germanium-selenium glass (14 at.% Ge and 86 at.% Se) by r2SCAN with HSE06's shift (remark: a learned potential made the glass; this method failed a lab check: Tauc gap, between like materials) => calculated E_Tauc 1.61 eV
Ta-Nb-La-O glass (cation ratio Ta:Nb:La = 60:23:17) by r2SCAN with HSE06's shift (remark: a learned potential made the glass) => calculated E_Tauc 4.50 eV, real part of the refractive index at 633 nm 2.085
phosphorus-selenium-sulfur glass (5 at.% P, 55 at.% Se and 40 at.% S) by r2SCAN with HSE06's shift (remark: a learned potential made the glass; this method failed a lab check: Tauc gap, between like materials) => calculated E_Tauc 1.78 eV
Si-K-P-O glass (cation ratio Si:K:P = 63:30:7) by r2SCAN with HSE06's shift (remark: a learned potential made the glass) => calculated E_Tauc 6.48 eV, real part of the refractive index at 633 nm 1.480
amorphous Si57Y30Al13 oxynitride with 20% N by r2SCAN with HSE06's shift (remark: a learned potential made the glass) => calculated E_Tauc 5.44 eV, real part of the refractive index at 633 nm 1.784
amorphous Ge43Si8S25Se24 by r2SCAN with HSE06's shift (remark: a learned potential made the glass; this method failed a lab check: Tauc gap, between like materials) => calculated E_Tauc 0.926 eV
La-doped Ta2O5 glass (14 cation % La) by r2SCAN with HSE06's shift (remark: a learned potential made the glass) => calculated E_Tauc 4.76 eV, real part of the refractive index at 633 nm 2.046
(Hf0.5Ti0.3Zr0.2)O2 glass by r2SCAN with HSE06's shift (remark: a learned potential made the glass) => calculated E_Tauc 4.41 eV, real part of the refractive index at 633 nm 2.175